Within r²SCAN+rVV10, BaPtCl4 (I-4m2) is found to have a Cl quadrupolar coupling constant C_Q (absolute value) of 38.6 MHz and a Cl NQR frequency ν_NQR (highest line) of 19.8 MHz. Within r2SCAN, SrCaPd2P2 (P-3m1) is found to have a Ca quadrupolar coupling constant C_Q (absolute value) of 0.765 MHz, a Ca NQR frequency ν_NQR (highest line) of 0.164 MHz, a principal EFG component V_zz at the P site of -3.96 ×10²¹ V/m² and a P quadrupolar asymmetry parameter η_Q of 0.00. Within r2SCAN, Sc3Zr3FeSb2 (P-62m) is found to have a Zr quadrupolar coupling constant C_Q (absolute value) of 12.5 MHz, a Zr NQR frequency ν_NQR (highest line) of 3.76 MHz, a principal EFG component V_zz at the Fe site of -3.04 ×10²¹ V/m², a Fe quadrupolar asymmetry parameter η_Q of 0.00, a principal EFG component V_zz at the Sb site of 1.23 ×10²¹ V/m² and a Sb quadrupolar asymmetry parameter η_Q of 0.00. Ba2ZnBiAs (P21/m) was studied in r²SCAN+rVV10, where its Bi quadrupolar coupling constant C_Q (absolute value) equals 261 MHz, its Bi NQR frequency ν_NQR (highest line) equals 39.8 MHz, its principal EFG component V_zz at the As site equals 9.18 ×10²¹ V/m², its As quadrupolar asymmetry parameter η_Q equals 0.93, its As quadrupolar coupling constant C_Q (absolute value) equals 69.0 MHz and its As NQR frequency ν_NQR (highest line) equals 39.2 MHz. CuAuNb2S4 (P-3m1) was studied in r2SCAN, where its Nb quadrupolar coupling constant C_Q (absolute value) equals 42.3 MHz and its Nb NQR frequency ν_NQR (highest line) equals 7.05 MHz. Within r²SCAN+rVV10, ZrTiTe4 (P2/m) is found to have a Ti quadrupolar coupling constant C_Q (absolute value) of 14.5 MHz and a Ti NQR frequency ν_NQR (highest line) of 3.12 MHz. Nb2MoMn (Pmma) was studied in r2SCAN, where its Mn quadrupolar coupling constant C_Q (absolute value) equals 8.38 MHz and its Mn NQR frequency ν_NQR (highest line) equals 2.51 MHz. Au6ZnAl2 (Fmmm) was studied in r2SCAN, where its Al quadrupolar coupling constant C_Q (absolute value) equals 1.98 MHz and its Al NQR frequency ν_NQR (highest line) equals 0.586 MHz. Within r2SCAN, SrPd2Al10 (Cmcm) is found to have a Pd quadrupolar coupling constant C_Q (absolute value) of 25.1 MHz and a Pd NQR frequency ν_NQR (highest line) of 6.81 MHz. Within r²SCAN+U, Cu2ZnTeO6 (C2/c) is found to have a Zn quadrupolar coupling constant C_Q (absolute value) of 21.9 MHz, a Zn NQR frequency ν_NQR (highest line) of 6.56 MHz, a principal EFG component V_zz at the Te site of 6.48 ×10²¹ V/m² and a Te quadrupolar asymmetry parameter η_Q of 0.22. RaPa2S6 (P-31m) was studied in r²SCAN+rVV10, where its S quadrupolar coupling constant C_Q (absolute value) equals 1.84 MHz and its S NQR frequency ν_NQR (highest line) equals 0.929 MHz. CaLaPd5Sn2 (P4/mmm) was studied in r2SCAN, where its La quadrupolar coupling constant C_Q (absolute value) equals 14.7 MHz, its La NQR frequency ν_NQR (highest line) equals 3.15 MHz, its principal EFG component V_zz at the Sn site equals 8.36 ×10²¹ V/m² and its Sn quadrupolar asymmetry parameter η_Q equals 0.00.